Q: What does r2SCAN+rVV10 with HSE06 band edges give for tetragonal InGaSb2 (001) [zincblende (100)] with an orthorhombic CuSe2 (101) overlayer (remark: this method failed a lab check: a barrier's change between two metals on one substrate)?
A: The Φ_Bn is 0.37 eV and the Φ_Bp is -0.26 eV.